First-principles data

When the reaction SiHCl3(g) → SiHCl2* + Cl* (dissociative adsorption; the two halves go to the two atoms of one dimer) at whichever two nearby dimer atoms give the lowest path (bare Si and bare Si) on 2×1-reconstructed clean Si(001) (surface cell area 2.36 nm²) is calculated with rev-vdW-DF2//r2SCAN+rVV10 (remark: not checked against measurements), the adsorption energy before reaction (negative if bound) is -0.39 eV and the reaction energy (from the separated reactants to the product) is -2.29 eV. When the etch step (*O)2Si(OH)2 + H3PO4(g) → (*O)Si(OH)2(OPO(OH)2) + *OH (H3PO4 breaking the Si-O back bond; once the site has reacted with 1 H2O) on hydroxylated low-cristobalite SiO2(101) with 4.9 non-geminal silanols per nm² (surface unit cell of 1.63 nm²) is calculated with HSE06-D3(BJ)//r2SCAN+rVV10 (remark: not checked against measurements), the adsorption energy before reaction (negative if bound) is -1.56 eV, the reaction energy (from the separated reactants to the product) is -0.84 eV and the reaction energy (from the separated reactants to the product, at the best site found) is -1.25 eV.